DFT results

DFT (r2SCAN) gives TaRuIrGa (I-4m2, #119) a Ta 5d partial density of states at the Fermi level per eV per Ta atom of 0.23, a Ru 4d partial density of states at the Fermi level per eV per Ru atom of 0.33, an Ir 5d partial density of states at the Fermi level per eV per Ir atom of 0.23, a Ga 4s partial density of states at the Fermi level per eV per Ga atom of 0.020 and a Ga 4p partial density of states at the Fermi level per eV per Ga atom of 0.11.
r²SCAN+rVV10 predicts that Cs$_3$Ce$_3$MnS$_8$ (R-3m, #166) has a Ce 5d partial density of states at the Fermi level per eV per Ce atom of 0.008, a Ce 4f partial density of states at the Fermi level per eV per Ce atom of 4.57, a Mn 3d partial density of states at the Fermi level per eV per Mn atom of 0.021 and a S 3p partial density of states at the Fermi level per eV per S atom of 0.010.
DFT (r2SCAN) gives Hf$_2$TaZn (P4/mmm, #123) a Hf 5d partial density of states at the Fermi level per eV per Hf atom of 0.92, a Ta 5d partial density of states at the Fermi level per eV per Ta atom of 1.13 and a Zn 3d partial density of states at the Fermi level per eV per Zn atom of 0.020.
DFT (r2SCAN) gives La2Ga3 (Cmce) a La 5d partial density of states at the Fermi level per eV per La atom of 0.72, a La 4f partial density of states at the Fermi level per eV per La atom of 0.081, a Ga 4s partial density of states at the Fermi level per eV per Ga atom of 0.036 and a Ga 4p partial density of states at the Fermi level per eV per Ga atom of 0.32.
DFT (r2SCAN) predicts that Sc$_2$ZrAuN (P4/mmm, #123) has a Sc 3d partial density of states at the Fermi level per eV per Sc atom of 0.70, a Zr 4d partial density of states at the Fermi level per eV per Zr atom of 0.80, an Au 5d partial density of states at the Fermi level per eV per Au atom of 0.12 and a N 2p partial density of states at the Fermi level per eV per N atom of 0.024.
DFT (r2SCAN) predicts that ScAlGe (Cmcm, #63) has a Sc 3d partial density of states at the Fermi level per eV per Sc atom of 0.50, an Al 3p partial density of states at the Fermi level per eV per Al atom of 0.086, a Ge 4s partial density of states at the Fermi level per eV per Ge atom of 0.015 and a Ge 4p partial density of states at the Fermi level per eV per Ge atom of 0.21.
DFT (r2SCAN) predicts that Sr$_2$IrPtAl$_4$ (Amm2, #38) has a Sr 4d partial density of states at the Fermi level per eV per Sr atom of 0.46, an Ir 5d partial density of states at the Fermi level per eV per Ir atom of 0.40, a Pt 5d partial density of states at the Fermi level per eV per Pt atom of 0.17 and an Al 3p partial density of states at the Fermi level per eV per Al atom of 0.42.
DFT (r2SCAN) gives La3PdAl3Ge2 (P-62m) a La 5d partial density of states at the Fermi level per eV per La atom of 0.65, a La 4f partial density of states at the Fermi level per eV per La atom of 0.072, a Pd 4d partial density of states at the Fermi level per eV per Pd atom of 0.31, an Al 3p partial density of states at the Fermi level per eV per Al atom of 0.30, a Ge 4s partial density of states at the Fermi level per eV per Ge atom of 0.029 and a Ge 4p partial density of states at the Fermi level per eV per Ge atom of 0.16.
DFT (r2SCAN) gives SrPd$_2$Zn$_3$ (P6/mmm, #191) a Sr 4d partial density of states at the Fermi level per eV per Sr atom of 0.64, a Pd 4d partial density of states at the Fermi level per eV per Pd atom of 0.18 and a Zn 3d partial density of states at the Fermi level per eV per Zn atom of 0.009.
DFT (r2SCAN) gives CaCu$_{10}$In (Pmmm, #47) a Ca 3d partial density of states at the Fermi level per eV per Ca atom of 0.29, a Cu 3d partial density of states at the Fermi level per eV per Cu atom of 0.11, an In 5s partial density of states at the Fermi level per eV per In atom of 0.12 and an In 5p partial density of states at the Fermi level per eV per In atom of 0.79.
DFT (r2SCAN) gives Zr$_6$CoCu (I4/mmm, #139) a Zr 4d partial density of states at the Fermi level per eV per Zr atom of 0.67, a Co 3d partial density of states at the Fermi level per eV per Co atom of 0.29 and a Cu 3d partial density of states at the Fermi level per eV per Cu atom of 0.089.
DFT (r2SCAN) gives ScNb (P2$_1$/m, #11) a Sc 3d partial density of states at the Fermi level per eV per Sc atom of 0.41 and a Nb 4d partial density of states at the Fermi level per eV per Nb atom of 0.59.
r²SCAN+rVV10 predicts that CaAsI (P21/m) has a Ca 3d partial density of states at the Fermi level per eV per Ca atom of 0.076, an As 4s partial density of states at the Fermi level per eV per As atom of 0.005, an As 4p partial density of states at the Fermi level per eV per As atom of 0.11 and an I 5p partial density of states at the Fermi level per eV per I atom of 0.002.
r²SCAN+rVV10 gives HgGaSbTe (R3m, #160) a Hg 5d partial density of states at the Fermi level per eV per Hg atom of 0.00, a Ga 4s partial density of states at the Fermi level per eV per Ga atom of 0.00, a Ga 4p partial density of states at the Fermi level per eV per Ga atom of 0.00, a Sb 5s partial density of states at the Fermi level per eV per Sb atom of 0.00, a Sb 5p partial density of states at the Fermi level per eV per Sb atom of 0.003 and a Te 5s partial density of states at the Fermi level per eV per Te atom of 0.00.
DFT (r2SCAN) predicts that AlB2-type HfB2 (P6/mmm) has a Hf 5d partial density of states at the Fermi level per eV per Hf atom of 0.19 and a B 2p partial density of states at the Fermi level per eV per B atom of 0.035.
r²SCAN+rVV10 predicts that GeSbS (C2/m) has a Ge 4s partial density of states at the Fermi level per eV per Ge atom of 0.006, a Ge 4p partial density of states at the Fermi level per eV per Ge atom of 0.042, a Sb 5s partial density of states at the Fermi level per eV per Sb atom of 0.031, a Sb 5p partial density of states at the Fermi level per eV per Sb atom of 0.33 and a S 3p partial density of states at the Fermi level per eV per S atom of 0.086.